DFT results

optPBE-vdW gives Sr4Cu3NiGe2Si2 (#42) (remark: doubtful: the cell and its end members may not have kept one structure) an energy of mixing ΔE_mix (reference states: Sr2Ni2GeSi and Sr2Cu2GeSi, both in space group P4mm) of 10.39 meV/atom.